DFT results

Formula	Space group	Case	Functional	Remark	Substitution energy [eV]
ordered Ga0.75Al0.25P0.25As0.75	Pmm2	point defect Cd_Ga (next to 3 As and 1 P), 1 in every 12 substituted	DFT (LDA)	doubtful: it includes the strain energy of another functional's geometry	1.2
stannite CdCu2SiTe4	I-42m	point defect Bi_Te, 1 in every 16 substituted	r2SCAN+SOC	doubtful: it includes the strain energy of another functional's geometry	1.3